Task: estimate the GGA-PBEsol result for Al4P3As [#160] (remark: without LO-TO splitting).
Answer: highest optical phonon frequency at Γ 454 cm⁻¹

Task: estimate the SevenNet-l3i5 (machine-learned potential) result for MoAu5 [#189] (remark: without LO-TO splitting).
Answer: highest optical phonon frequency at Γ 133 cm⁻¹

Task: estimate the rVV10 result for Hg8Te3Se5 [#8] (remark: without LO-TO splitting).
Answer: highest optical phonon frequency at Γ 201 cm⁻¹

Task: estimate the GGA-PBEsol result for V10Fe [#12] (remark: without LO-TO splitting).
Answer: highest optical phonon frequency at Γ 298 cm⁻¹

Q: What does SevenNet-l3i5 (machine-learned potential) give for CaMnPH [#186] (remark: not the ground state; without LO-TO splitting)?
A: The highest optical phonon frequency at Γ is 1500 cm⁻¹.

Task: estimate the PET-MAD-S 1.6 (machine-learned potential) result for Zn2Ge2AsP2Sb [#1] (remark: without LO-TO splitting).
Answer: highest optical phonon frequency at Γ 349 cm⁻¹

Task: estimate the PET-OMat-S (machine-learned potential) result for Sc4AgMg2In [#166] (remark: without LO-TO splitting).
Answer: highest optical phonon frequency at Γ 254 cm⁻¹

Task: estimate the GGA-PBEsol result for CuPtNi2Al2 [#38] (remark: without LO-TO splitting).
Answer: highest optical phonon frequency at Γ 359 cm⁻¹

Task: estimate the EAM (force field) result for FePt3Ni12 [#123] (remark: without LO-TO splitting).
Answer: highest optical phonon frequency at Γ 304 cm⁻¹

Q: What does HSE give for Ti2CoPt2Si4 [P-3m1] (remark: without LO-TO splitting)?
A: The highest optical phonon frequency at Γ is 361 cm⁻¹.

Q: What does SevenNet-l3i5 (machine-learned potential) give for SmTeF [P4/nmm] (remark: without LO-TO splitting)?
A: The highest optical phonon frequency at Γ is 242 cm⁻¹.

Task: estimate the GGA-PBEsol result for Ti4CrMoNi2 [#123] (remark: without LO-TO splitting).
Answer: highest optical phonon frequency at Γ 316 cm⁻¹

Q: What does SevenNet-0 (machine-learned potential) give for Pb6CdSnTe8 [P2/m] (remark: without LO-TO splitting)?
A: The highest optical phonon frequency at Γ is 123 cm⁻¹.

Task: estimate the GGA-PBEsol result for Ti15Cd6Bi2As [#69] (remark: without LO-TO splitting).
Answer: highest optical phonon frequency at Γ 268 cm⁻¹

Task: estimate the GGA-PBEsol result for Pd6BiTe2 [#107] (remark: without LO-TO splitting).
Answer: highest optical phonon frequency at Γ 213 cm⁻¹

Task: estimate the HSE result for Mo2CrTiN4 [#164] (remark: without LO-TO splitting).
Answer: highest optical phonon frequency at Γ 621 cm⁻¹

Q: What does SevenNet-l3i5 (machine-learned potential) give for Pb6S5Se [#12] (remark: without LO-TO splitting)?
A: The highest optical phonon frequency at Γ is 212 cm⁻¹.

Q: What does HSE give for Ni2W2Si3Ge [#99] (remark: without LO-TO splitting)?
A: The highest optical phonon frequency at Γ is 337 cm⁻¹.

Q: What does PET-OMat-S (machine-learned potential) give for Mn5Zn [#65] (remark: without LO-TO splitting)?
A: The highest optical phonon frequency at Γ is 278 cm⁻¹.

Q: What does r2SCAN+D3(BJ) give for C7H4F2Se [P21/m] (at 1 GPa) (remark: doubtful: the cell isn't fully relaxed; without LO-TO splitting)?
A: The highest optical phonon frequency at Γ is 3212 cm⁻¹.

Q: What does GGA-PBEsol give for Al4NP2As [#6] (remark: without LO-TO splitting)?
A: The highest optical phonon frequency at Γ is 619 cm⁻¹.

Q: What does r2SCAN+D3(BJ) give for C26H10N4 [#2] (at 8 gigapascals) (remark: without LO-TO splitting)?
A: The highest optical phonon frequency at Γ is 3281 cm⁻¹.

Q: What does GGA-PBEsol give for PtPd2Ga [#123] (remark: without LO-TO splitting)?
A: The highest optical phonon frequency at Γ is 226 cm⁻¹.

Q: What does HSE03 give for TiZnIn2 [#123] (remark: without LO-TO splitting)?
A: The highest optical phonon frequency at Γ is 237 cm⁻¹.